At the ωB97X-D3(BJ) level, the pre-reaction complex in the gas-phase reaction of HN(CH3)2 with cyclo[OSiH2OSiH2OSiH2] to give CH3N(CH3)SiH2OSiH2OSiH2OH (singlet; second reactant: a molecular model of a siloxane ring of three Si; surface modeled: silica) shows a d(Si–N) for the bond formed by the reaction of 2.24 Å and a silicon-nitrogen bond order from Mayer analysis for the bond that the reaction forms of 0.36.
According to B3LYP-D4/C-PCM, the first transition state in the aqueous cleavage of the Si-N bond of Si(OH)3-NHSiH3 (a cluster model of silicon nitride) by F⁻ (1 further explicit water, etchant at 1 mol/L, associative path; at this point: Si-F forms) has a Si(central)–N(leaving) bond length of 1.714 Å, an absolute value of the imaginary frequency of 141 cm⁻¹, a Si-F distance (forming bond) of 2.276 Å and an angle between the incoming and leaving groups at the reaction center of 78 deg.
At the B3LYP-D4/C-PCM level, the fourth transition state in the aqueous cleavage of the Si-N bond of Si(NH2)F2-N(SiH3)2 (a cluster model of silicon nitride) by water (helped by H3PO4) (3 further explicit waters, etchant at 1 mol/L, associative path; at this point: Si-O breaks and H transfer) shows a Si(central)–N(leaving) bond length of 1.767 Å and an absolute value of the imaginary frequency of 80 cm⁻¹.
At the B3LYP-D4/C-PCM level, the second intermediate in the aqueous cleavage of the Si-N bond of SiF3-N(SiH3)2 (a cluster model of silicon nitride) by NH2OH (by its O) (3 further explicit waters, etchant at 1 mol/L, associative path; at this point: adduct) shows a Si(central)–N(leaving) bond length of 1.988 Å, a d(Si–O) of the new bond of 1.642 Å and an angle θ between the newly formed bond and the bond to the leaving group (LG) of 88 deg.
According to B3LYP-D4/C-PCM, the third intermediate in the aqueous cleavage of the Si-N bond of SiF3-NHSiH3 (a cluster model of silicon nitride) by water (helped by H3PO4) (3 further explicit waters, etchant at 1 mol/L, associative path; at this point: adduct) has a Si(central)–N(leaving) bond length of 1.945 Å.
At the B3LYP-D4/C-PCM level, the transition state of the first step of aqueous silicon–nitrogen bond cleavage by HF2⁻ in the silicon nitride model compound SiF3–NHSi(OH)3 (3 further explicit waters, etchant at 1 mol/L, associative path; at this point: Si-F forms and H transfer) (remark: the vibrations don't confirm a saddle) shows a Si(central)–N(leaving) bond length of 1.662 Å, an absolute value of the imaginary frequency of 24 cm⁻¹, a Si-F distance (forming bond) of 3.391 Å and an angle between the incoming and leaving groups at the reaction center of 56 deg.
According to B3LYP-D4/C-PCM, the first transition state in the aqueous cleavage of the Si-N bond of Si(OH)3-NH2 (a cluster model of silicon nitride) by acid hydrolysis with H3O⁺ (2 further explicit waters, etchant at 1 mol/L, associative path; at this point: Si-O forms) has a Si(central)–N(leaving) bond length of 1.836 Å, an absolute value of the imaginary frequency of 68 cm⁻¹, a Si-O distance (forming bond) of 2.838 Å and an angle between the incoming and leaving groups at the reaction center of 171 deg.
According to B3LYP-D4/C-PCM, the first transition state in the aqueous cleavage of the Si-N bond of Si(NH2)3-NHSiH3 (a cluster model of silicon nitride) by F⁻ (3 further explicit waters, etchant at 1 mol/L, associative path; at this point: Si-F forms) has a Si(central)–N(leaving) bond length of 1.734 Å, an absolute value of the imaginary frequency of 140 cm⁻¹, a Si-F distance (forming bond) of 2.382 Å and an angle between the incoming and leaving groups at the reaction center of 78 deg.
At the B3LYP-D4/C-PCM level, the second transition state in the aqueous cleavage of the Si-N bond of Si(OH)3-NH2 (a cluster model of silicon nitride) by F⁻ (4 further explicit waters, etchant at 1 mol/L, associative path; at this point: H transfer) shows a Si(central)–N(leaving) bond length of 1.851 Å and an absolute value of the imaginary frequency of 994 cm⁻¹.
At the B3LYP-D4/C-PCM level, the first intermediate in the aqueous cleavage of the Si-N bond of Si(OH)3-N(SiH3)2 (a cluster model of silicon nitride) by water (3 further explicit waters, in pure water, associative path; at this point: adduct) shows a Si(central)–N(leaving) bond length of 1.764 Å.
According to B3LYP-D4/C-PCM, the second transition state in the aqueous cleavage of the Si-N bond of Si(NH2)F2-NH2 (a cluster model of silicon nitride) by F⁻ (3 further explicit waters, etchant at 1 mol/L, associative path; at this point: 2 H transfers) has a Si(central)–N(leaving) bond length of 1.742 Å and an absolute value of the imaginary frequency of 716 cm⁻¹.
According to B3LYP-D4/C-PCM, the second intermediate minimum on the reaction profile for Si–N scission by HF2⁻ in the water-solvated silicon nitride model cluster Si(NH2)(OH)2-N(SiH3)2 (3 further explicit waters, etchant at 1 mol/L, associative path; at this point: adduct) has a Si(central)–N(leaving) bond length of 1.835 Å.
At the B3LYP-D4/C-PCM level, the second transition state in the aqueous cleavage of the Si-N bond of Si(NH2)2-NH in the ring Si(NH2)2NH(SiH2NH) (a cluster model of silicon nitride) by HF with H3O⁺ (3 further explicit waters, etchant at 1 mol/L, its parts already together, associative path; at this point: H transfer) shows a Si(central)–N(leaving) bond length of 1.822 Å and an absolute value of the imaginary frequency of 346 cm⁻¹.
According to B3LYP-D4/C-PCM, the second transition state in the aqueous cleavage of the Si-N bond of Si(OH)3-NH2 (a cluster model of silicon nitride) by acid hydrolysis with H3O⁺ (4 further explicit waters, etchant at 1 mol/L, associative path; at this point: H transfer) has a Si(central)–N(leaving) bond length of 1.957 Å and an absolute value of the imaginary frequency of 509 cm⁻¹.
At the ωB97X-D3(BJ) level, the gas-phase ligand-exchange reaction SiHCl3 + SiH3N(CH3)2 → SiHCl2N(CH3)2 + SiH3Cl shows a d(Si–N) of the new bond in the first product of 1.69 Å, a Mayer bond order of the first product's new silicon–nitrogen bond of 1.24, a Hirshfeld partial charge on the Si atom of the first product of 0.37 e, a length of the new silicon–chlorine bond in the second reaction product of 2.05 Å, a MBO(Si–Cl) for the new bond in the second product of 1.13 and a Hirshfeld atomic charge of Si in the second reaction product of 0.34 e.
According to B3LYP-D4/C-PCM, TS2 of the aqueous Si(NH2)F2-NHSiH3 + H2O reaction assisted by H3PO4 (Si–N cleavage, cluster model of SiN_x) (3 further explicit waters, etchant at 1 mol/L, associative path; at this point: Si-O forms) has a Si(central)–N(leaving) bond length of 1.736 Å, an absolute value of the imaginary frequency of 87 cm⁻¹, a Si-O distance (forming bond) of 2.858 Å and an angle between the incoming and leaving groups at the reaction center of 174 deg.
At the B3LYP-D4/C-PCM level, the seventh intermediate in the aqueous cleavage of the Si-N bond of Si(NH2)2F-NHSiH3 (a cluster model of silicon nitride) by water (helped by H2SO4) (3 further explicit waters, etchant at 1 mol/L, its parts already together, associative path; at this point: adduct) shows a Si(central)–N(leaving) bond length of 1.938 Å.
According to B3LYP-D4/C-PCM, the second transition state for Si–N bond cleavage in Si(OH)3-N(CH3)2 (SiCN cluster model) by H3PO4 in aqueous solution (3 further explicit waters, etchant at 1 mol/L, associative path; at this point: Si-N breaks) has a Si(central)–N(leaving) bond length of 2.765 Å and an absolute value of the imaginary frequency of 46 cm⁻¹.
At the B3LYP-D4/C-PCM level, the third transition state in the aqueous cleavage of the Si-N bond of Si(NH2)3-NHSiF3 (a cluster model of silicon nitride) by HF with H3O⁺ (3 further explicit waters, etchant at 1 mol/L, its parts already together, associative path; at this point: H transfer) shows a Si(central)–N(leaving) bond length of 1.743 Å and an absolute value of the imaginary frequency of 248 cm⁻¹.
At the B3LYP-D4/C-PCM level, the first transition state in the aqueous cleavage of the Si-N bond of Si(NHSiH3)2(NH2)-NH2 (a cluster model of silicon nitride) by water (helped by H3PO4) (3 further explicit waters, etchant at 1 mol/L, associative path; at this point: Si-O forms) shows a Si(central)–N(leaving) bond length of 1.729 Å, an absolute value of the imaginary frequency of 75 cm⁻¹, a Si-O distance (forming bond) of 2.247 Å and an angle between the incoming and leaving groups at the reaction center of 82 deg.
According to B3LYP-D4/C-PCM, the fourth intermediate in the aqueous cleavage of the Si-N bond of Si(NH2)2F-NHSiH3 (a cluster model of silicon nitride) by H3PO4 with H3O⁺ (3 further explicit waters, etchant at 1 mol/L, its parts already together, associative path; at this point: adduct) has a Si(central)–N(leaving) bond length of 1.933 Å.
At the B3LYP-D4/C-PCM level, the fourth transition state in the aqueous cleavage of the Si-N bond of Si(NH2)2F-N(SiH3)2 (a cluster model of silicon nitride) by H3PO4 (3 further explicit waters, etchant at 1 mol/L, associative path; at this point: H transfer) shows a Si(central)–N(leaving) bond length of 1.809 Å and an absolute value of the imaginary frequency of 723 cm⁻¹.
At the B3LYP-D4/C-PCM level, the third intermediate in the aqueous cleavage of the Si-N bond of Si(NH2)2F-NHSiH3 (a cluster model of silicon nitride) by HF2⁻ (6 further explicit waters, etchant at 1 mol/L, associative path; at this point: adduct) shows a Si(central)–N(leaving) bond length of 1.868 Å.
At the ωB97X-D3(BJ) level, the gas-phase reaction Si(CH3)3(NHSi(CH3)3) + Si(NH2)(OSiH3)3 → Si(CH3)3(NHSi(OSiH3)3) + Si(CH3)3(NH2) (second reactant: a molecular model of an amino group on oxide; surface modeled: silicon oxynitride) shows a d(Si–N) of the new bond in the first product of 1.75 Å, a Mayer bond order of the first product's new silicon–nitrogen bond of 1.01, a Hirshfeld charge of the reaction-site Si atom in the first product of 0.43 e, a length of the new hydrogen–nitrogen bond in the second reaction product of 1.01 Å and a MBO(H–N) for the new bond in the second product of 0.95.